Relaxed structures from a DFT study of these cases:
- Al on Si's site with added H near the interface of SiO2 on the polar faces of 4H-SiC
- Al on Si's site near the interface of SiO2 on the polar faces of 4H-SiC

They can include metastable forms and reference structures, such as a clean host or a free molecule. Learned potentials proposed many of the starting structures, and made any amorphous part.

A periodic cell (AlC91H9O63Si119), relaxed in r2SCAN:
283
Lattice="11.0972 0 0 -0.4268 11.089 0 -0.8096 0.6209 25.9901" pbc="T T T"
C 4.063 4.635 0.498
C 4.933 1.633 0.639
C 3.173 7.625 0.621
C 7.962 1.041 0.726
C 0.974 5.301 0.719
C 6.159 6.863 0.693
C 8.278 9.026 0.693
C 2.319 10.559 0.749
C 10.852 0.111 0.753
C 1.887 2.381 0.75
C 10.015 3.051 0.775
C 7.034 3.889 0.769
C 9.185 6.066 0.806
C 0.185 8.288 0.794
C 5.305 9.815 0.775
Si 3.627 2.898 1.226
Si 2.756 5.853 1.163
Si 6.597 2.174 1.338
Si 5.74 5.129 1.286
Si 7.855 7.321 1.343
Si 4.879 8.085 1.325
Si 1.898 8.818 1.335
Si 7.035 10.32 1.261
Si 1.46 0.66 1.369
Si 0.607 3.578 1.374
Si 8.739 4.317 1.381
Si -0.223 6.584 1.426
Si 9.985 9.499 1.367
Si 4.035 11.042 1.353
Si 9.634 1.364 1.484
C 2.753 5.843 3.12
C 6.596 2.15 3.225
C 3.621 2.898 3.155
C 5.73 5.111 3.188
C 7.878 7.318 3.226
C 4.88 8.071 3.21
C 1.908 8.805 3.225
C 10.003 9.521 3.248
C 7.036 10.311 3.182
C 4.036 11.035 3.233
C 1.47 0.667 3.251
C 9.604 1.388 3.319
C 0.621 3.609 3.254
C 8.738 4.355 3.253
C -0.218 6.571 3.28
Si 3.186 1.179 3.848
Si 5.311 3.385 3.834
Si 2.343 4.127 3.815
Si 7.441 5.593 3.846
Si 4.451 6.341 3.819
Si 1.5 7.072 3.845
Si 6.594 8.57 3.829
Si 6.173 0.428 3.852
Si 0.212 1.895 3.911
Si 8.3 2.632 3.881
Si 10.447 4.843 3.883
Si 9.585 7.804 3.878
Si 3.609 9.306 3.86
Si 0.622 10.025 3.872
Si 8.729 10.751 3.887
C 6.172 0.417 5.745
C 5.314 3.379 5.735
C 2.346 4.129 5.731
C 7.445 5.595 5.738
C 4.457 6.344 5.727
C 1.497 7.074 5.743
C 6.594 8.565 5.731
C 3.185 1.174 5.751
C 0.203 1.897 5.786
C 8.299 2.631 5.762
C 10.445 4.849 5.763
C 9.59 7.808 5.76
C 3.611 9.303 5.758
C 0.626 10.029 5.77
C 8.729 10.756 5.766
Si 1.483 0.67 6.397
Si 9.581 1.396 6.379
Si 6.587 2.136 6.373
Si 3.615 2.893 6.381
Si 0.641 3.628 6.375
Si 8.729 4.36 6.368
Si 5.732 5.107 6.355
Si 2.766 5.848 6.383
Si -0.214 6.578 6.365
Si 7.872 7.327 6.354
Si 4.89 8.068 6.374
Si 1.911 8.798 6.388
Si 10.012 9.533 6.391
Si 7.021 10.28 6.386
Si 4.038 11.029 6.383
C 8.732 4.357 8.247
C 5.729 5.106 8.235
C -0.209 6.582 8.242
C 7.874 7.333 8.225
C 1.479 0.673 8.288
C 9.581 1.394 8.252
C 6.582 2.126 8.257
C 3.613 2.89 8.281
C 0.646 3.629 8.254
C 2.764 5.853 8.293
C 4.903 8.07 8.282
C 1.911 8.797 8.287
C 10.012 9.539 8.275
C 7.024 10.286 8.272
C 4.032 11.028 8.277
Si 6.993 3.854 8.841
Si 9.167 6.113 8.826
Si 7.88 0.921 8.914
Si 4.882 1.656 8.94
Si 1.911 2.403 8.923
Si 10.04 3.107 8.85
Si 4.039 4.61 8.919
Si 1.05 5.345 8.909
Si 6.188 6.817 8.887
Si 3.208 7.58 8.912
Si 0.189 8.303 8.897
Si 8.295 9.048 8.899
Si 5.321 9.81 8.922
Si 2.333 10.529 8.914
Si -0.664 11.269 8.907
C 10.047 3.091 10.712
C 6.984 3.83 10.692
C 9.182 6.106 10.676
C 6.252 6.749 10.746
C 7.895 0.938 10.827
C 1.904 2.41 10.832
C 4.035 4.613 10.826
C 1.024 5.316 10.819
C 3.026 7.525 10.827
C 0.137 8.299 10.787
C 8.277 9.046 10.799
C 5.335 9.896 10.789
C 2.319 10.523 10.804
C -0.672 11.276 10.801
C 4.869 1.664 10.871
Si 8.728 4.348 11.109
Si 1.467 0.679 11.416
Si 5.782 5.084 11.396
Si -0.263 6.552 11.406
Si 7.909 7.277 11.391
Si 1.792 8.831 11.421
Si 9.982 9.551 11.403
Si 7.025 10.313 11.443
Si 9.589 1.432 11.459
Si 6.604 2.159 11.455
Si 3.599 2.904 11.506
Si 0.589 3.607 11.463
Si 2.711 5.776 11.463
Al 5.187 8.134 11.521
Si 4.022 11.007 11.482
H 3.553 7.77 11.762
C 8.737 4.34 12.835
C 1.474 0.679 13.274
C 5.815 5.081 13.284
C -0.287 6.534 13.307
C 7.901 7.274 13.303
C 1.871 8.799 13.296
C 10.011 9.563 13.273
C 7.022 10.283 13.346
C 9.585 1.456 13.439
C 6.618 2.175 13.389
C 0.563 3.626 13.418
C 2.78 5.858 13.363
C 4.017 10.983 13.408
C 3.58 2.923 13.47
C 4.931 8.063 13.526
Si 7.636 5.439 13.814
Si 8.353 2.88 13.892
Si 10.193 4.792 13.864
Si 1.417 7.072 13.906
Si 9.597 7.819 13.863
Si 0.611 10.049 13.9
Si 8.729 10.784 13.945
Si 6.166 0.43 13.976
Si 3.162 1.148 13.971
Si 0.224 1.876 14.007
Si 5.347 3.41 13.972
Si 4.561 6.302 13.954
Si 6.667 8.532 14.022
Si 2.245 4.194 14.056
Si 3.559 9.222 14.064
C 8.719 4.405 15.161
H 1.267 7.142 15.354
O 9.569 7.96 15.496
O 0.659 10.218 15.546
O 6.049 0.439 15.594
O 2.956 1.028 15.604
O 5.509 3.597 15.609
O 4.763 6.12 15.584
O 7.028 8.575 15.646
O 8.756 10.536 15.581
O 0.432 1.665 15.669
O 1.99 4.479 15.673
O 3.267 8.966 15.679
Si 1.532 0.547 16.236
H 8.7 4.445 16.247
Si 8.528 9.026 16.16
Si 5.174 4.876 16.545
H 10.395 1.757 17.097
Si 2.395 5.12 17.116
O 2.444 6.737 17.118
Si 3.062 8.243 17.131
Si 6.215 0.761 17.154
O 7.445 1.795 17.317
O 3.868 4.533 17.435
O 6.267 5.253 17.67
O 8.798 8.978 17.728
O 4.882 1.473 17.757
O 4.538 8.19 17.778
O 1.23 11.497 17.836
O 6.075 10.421 17.878
O 10.012 1.536 17.958
O 2.072 9.085 18.099
O 1.489 4.568 18.338
Si 8.602 2.161 18.387
O 8.723 3.783 18.522
Si 5.576 9.072 18.632
O 8.952 6.491 18.706
Si 8.398 7.999 18.948
O 6.785 8.075 19.027
Si 1.471 10.321 18.956
Si 4.549 2.215 19.164
O 2.983 2.589 19.303
Si 5.879 5.035 19.27
O 5.477 3.484 19.454
Si 8.702 5.085 19.488
Si 1.873 3.695 19.665
H 4.832 5.942 19.732
O 0.051 10.028 19.658
O 8.152 1.459 19.777
O 4.847 9.542 19.983
O 7.228 5.238 20.143
O 0.518 2.992 20.211
O 2.499 10.662 20.183
O 4.968 1.15 20.298
O 9.036 8.594 20.296
O 9.802 4.878 20.647
Si 4.055 10.753 20.677
Si 10.082 9.702 20.828
O 2.426 4.652 20.883
Si 8.659 1.176 21.28
Si -0.525 3.609 21.302
O 9.247 10.998 21.319
O 9.505 2.489 21.733
O 1.052 6.708 21.752
O -0.231 9.038 22.082
O 7.341 0.935 22.21
Si 1.646 5.255 22.177
O 4.52 10.655 22.228
O 0.402 4.229 22.503
Si 0.194 7.646 22.757
Si 5.618 11.52 23.067
O 9.965 6.803 23.199
O 2.53 5.518 23.509
O 5.214 1.567 23.829
O 1.142 7.921 24.048
O 8.834 4.464 24.093
O 4.108 3.702 24.218
O 9.77 2.035 24.311
O 5.082 5.99 24.306
O 3.938 8.182 24.263
O 6.679 8.247 24.272
O 2.391 10.118 24.328
O 8.71 10.377 24.325
O 6.161 10.654 24.306
O 0.001 11.236 24.325
O 2.617 1.587 24.362
Si 9.592 5.88 24.465
Si 3.68 5.179 24.603
Si 4.072 2.206 24.746
Si 5.323 7.514 24.814
Si 2.444 8.563 24.761
Si 7.318 9.671 24.83
Si 1.5 11.32 24.897
Si 9.634 11.627 24.879
Si 8.8 3.124 25.037
O 7.447 2.143 25.317
O -0.091 5.665 25.279
O 8.551 6.767 25.348
H 0.995 3.014 25.645
H 6.256 4.499 25.664
H -0.642 8.862 25.688
H 4.462 10.446 25.672

A periodic cell (AlC91H9O63Si119), relaxed in HSE06:
283
Lattice="11.0972 0 0 -0.4268 11.089 0 -0.8096 0.6209 25.9901" pbc="T T T"
C 4.058 4.631 0.507
C 3.168 7.621 0.635
C 7.963 1.043 0.736
C 4.933 1.631 0.654
C 0.969 5.296 0.727
C 6.155 6.859 0.708
C 8.272 9.027 0.707
C 10.85 0.11 0.772
C 1.886 2.378 0.764
C 10.014 3.048 0.796
C 7.032 3.886 0.783
C 9.183 6.063 0.81
C 0.183 8.286 0.809
C 5.305 9.813 0.786
C 2.317 10.557 0.766
Si 3.626 2.894 1.237
Si 2.751 5.848 1.176
Si 5.735 5.125 1.297
Si 4.876 8.082 1.337
Si 1.895 8.815 1.349
Si 7.034 10.322 1.276
Si 1.459 0.658 1.385
Si 6.597 2.171 1.354
Si 0.606 3.575 1.39
Si 8.737 4.315 1.395
Si -0.226 6.58 1.439
Si 7.853 7.318 1.353
Si 9.981 9.496 1.38
Si 4.034 11.039 1.366
Si 9.633 1.361 1.503
C 2.751 5.837 3.125
C 6.595 2.146 3.237
C 3.62 2.893 3.159
C 5.727 5.106 3.196
C 7.876 7.315 3.235
C 4.878 8.067 3.218
C 1.906 8.801 3.235
C 7.034 10.307 3.193
C 4.035 11.03 3.243
C 1.468 0.664 3.26
C 9.602 1.383 3.335
C 0.618 3.604 3.264
C 8.736 4.351 3.265
C -0.221 6.566 3.289
C 9.999 9.517 3.257
Si 5.309 3.379 3.839
Si 2.341 4.119 3.817
Si 4.449 6.337 3.823
Si 1.497 7.066 3.848
Si 6.591 8.566 3.836
Si 6.171 0.424 3.86
Si 3.184 1.174 3.853
Si 0.21 1.89 3.921
Si 8.298 2.628 3.891
Si 10.445 4.839 3.892
Si 7.439 5.589 3.852
Si 9.584 7.8 3.884
Si 3.608 9.301 3.867
Si 0.617 10.023 3.876
Si 8.727 10.745 3.897
C 6.17 0.41 5.748
C 5.313 3.369 5.735
C 2.343 4.115 5.723
C 7.444 5.589 5.739
C 4.455 6.338 5.727
C 1.495 7.067 5.74
C 6.59 8.558 5.737
C 3.182 1.168 5.751
C 0.2 1.891 5.792
C 8.297 2.626 5.77
C 10.444 4.844 5.768
C 9.59 7.803 5.762
C 3.61 9.296 5.761
C 0.619 10.027 5.766
C 8.726 10.749 5.773
Si 5.731 5.097 6.346
Si 7.873 7.322 6.349
Si 1.481 0.664 6.398
Si 9.579 1.389 6.383
Si 6.586 2.129 6.375
Si 3.613 2.885 6.38
Si 0.641 3.622 6.376
Si 8.729 4.356 6.371
Si 2.761 5.831 6.367
Si -0.213 6.574 6.367
Si 4.886 8.06 6.381
Si 1.902 8.796 6.375
Si 10.011 9.527 6.395
Si 7.02 10.273 6.386
Si 4.034 11.024 6.38
C 8.734 4.353 8.248
C 5.729 5.089 8.219
C -0.206 6.578 8.243
C 7.88 7.329 8.216
C 1.48 0.666 8.287
C 9.579 1.387 8.254
C 6.583 2.115 8.257
C 3.614 2.881 8.277
C 0.644 3.62 8.251
C 2.754 5.822 8.253
C 4.888 8.055 8.299
C 1.894 8.802 8.255
C 10.01 9.532 8.278
C 7.025 10.279 8.27
C 4.028 11.026 8.268
Si 10.042 3.1 8.847
Si 6.996 3.843 8.833
Si 9.172 6.111 8.826
Si 7.88 0.912 8.918
Si 4.881 1.651 8.939
Si 1.911 2.397 8.919
Si 4.036 4.603 8.905
Si 1.052 5.335 8.906
Si 6.207 6.787 8.855
Si 3.135 7.546 8.88
Si 0.194 8.3 8.902
Si 8.296 9.041 8.899
Si 5.32 9.826 8.9
Si 2.332 10.519 8.909
Si -0.663 11.263 8.905
C 10.054 3.088 10.706
C 6.992 3.82 10.682
C 9.182 6.117 10.675
C 6.265 6.731 10.724
C 7.893 0.916 10.831
C 1.909 2.407 10.823
C 4.043 4.611 10.81
C 1.047 5.321 10.813
C 3.065 7.527 10.755
C 0.181 8.301 10.793
C 8.289 9.039 10.796
C 5.333 9.881 10.784
C 2.329 10.52 10.799
C -0.666 11.273 10.794
C 4.874 1.659 10.869
Al 4.889 8.018 10.98
Si 8.736 4.351 11.088
Si 1.474 0.673 11.401
Si 6.611 2.15 11.445
Si 5.787 5.072 11.373
Si 2.753 5.835 11.432
Si -0.246 6.556 11.391
Si 7.894 7.29 11.392
Si 1.89 8.797 11.416
Si 10.006 9.542 11.389
Si 7.022 10.277 11.445
Si 9.593 1.426 11.45
Si 3.601 2.908 11.491
Si 0.601 3.613 11.45
Si 4.022 11.003 11.476
H 5.029 8.554 12.718
C 8.742 4.343 12.812
C 1.478 0.682 13.26
C 5.822 5.091 13.261
C 2.792 5.867 13.34
C -0.275 6.532 13.293
C 7.902 7.277 13.31
C 1.891 8.8 13.307
C 10.018 9.561 13.256
C 9.589 1.458 13.426
C 6.625 2.179 13.377
C 0.568 3.628 13.405
C 7.025 10.275 13.355
C 4.018 10.985 13.416
C 3.583 2.931 13.454
C 4.934 8.11 13.719
Si 10.198 4.793 13.839
Si 7.644 5.438 13.795
Si 9.614 7.818 13.848
Si 8.36 2.883 13.868
Si 4.553 6.286 13.932
Si 1.43 7.072 13.892
Si 0.615 10.052 13.877
Si 8.743 10.784 13.932
Si 6.171 0.436 13.975
Si 3.16 1.16 13.957
Si 0.23 1.878 13.992
Si 5.352 3.417 13.951
Si 2.25 4.205 14.032
Si 6.725 8.544 14.085
Si 3.509 9.268 14.159
C 8.726 4.404 15.129
H 1.287 7.124 15.341
O 9.618 7.964 15.481
O 0.654 10.225 15.522
O 6.064 0.457 15.591
O 2.949 1.033 15.588
O 5.514 3.614 15.584
O 1.996 4.497 15.648
O 4.771 6.128 15.559
O 8.795 10.536 15.567
O 0.433 1.666 15.654
O 7.097 8.575 15.691
O 3.211 9.025 15.759
Si 1.528 0.545 16.218
H 8.71 4.441 16.214
Si 8.602 9.033 16.166
Si 5.175 4.885 16.523
H 10.396 1.782 17.081
Si 2.395 5.127 17.095
O 2.442 6.742 17.114
Si 6.214 0.778 17.152
Si 3.032 8.252 17.184
O 7.452 1.795 17.332
O 3.868 4.544 17.408
O 4.886 1.503 17.743
O 6.26 5.258 17.654
O 8.866 8.978 17.732
O 4.515 8.209 17.813
O 1.235 11.47 17.817
O 10.021 1.569 17.945
O 6.049 10.437 17.874
O 2.026 9.048 18.165
O 1.495 4.575 18.319
Si 8.612 2.175 18.39
O 8.715 3.796 18.518
Si 5.576 9.092 18.639
O 8.956 6.501 18.72
Si 8.416 8.014 18.947
O 6.804 8.11 18.999
Si 1.46 10.329 18.973
Si 4.544 2.232 19.153
O 2.98 2.603 19.293
Si 5.87 5.049 19.253
O 5.46 3.505 19.45
Si 8.693 5.093 19.49
Si 1.874 3.713 19.652
H 4.828 5.964 19.709
O 0.048 10.075 19.7
O 8.185 1.471 19.784
O 4.871 9.561 20.001
O 7.215 5.25 20.129
O 0.519 3.016 20.195
O 2.512 10.675 20.176
O 4.968 1.165 20.278
O 9.041 8.607 20.298
O 9.781 4.87 20.654
Si 4.063 10.772 20.675
O 2.426 4.671 20.867
Si 10.078 9.71 20.853
Si 8.667 1.185 21.291
Si -0.519 3.614 21.298
O 9.228 10.991 21.35
O 9.534 2.481 21.743
O 1.053 6.71 21.764
O -0.242 9.025 22.097
O 7.339 0.964 22.21
Si 1.655 5.259 22.172
O 4.52 10.692 22.226
O 0.415 4.231 22.489
Si 0.194 7.639 22.773
Si 5.624 11.539 23.07
O 9.973 6.79 23.222
O 2.54 5.507 23.503
O 5.224 1.575 23.851
O 8.834 4.457 24.121
O 1.145 7.915 24.058
O 4.106 3.699 24.235
O 9.758 2.028 24.333
O 5.077 5.992 24.322
O 3.933 8.181 24.283
O 6.673 8.248 24.297
O 2.38 10.113 24.346
O 6.171 10.656 24.294
O -0.001 11.247 24.348
O 2.626 1.578 24.378
O 8.712 10.373 24.355
Si 9.591 5.873 24.488
Si 3.678 5.176 24.611
Si 4.075 2.205 24.762
Si 5.317 7.513 24.832
Si 2.44 8.56 24.778
Si 7.314 9.674 24.844
Si 1.499 11.319 24.915
Si 9.632 11.626 24.902
Si 8.798 3.118 25.064
O -0.098 5.664 25.306
O 7.449 2.139 25.351
O 8.551 6.757 25.368
H 0.994 3.007 25.66
H 6.253 4.496 25.679
H -0.644 8.862 25.705
H 4.465 10.445 25.684
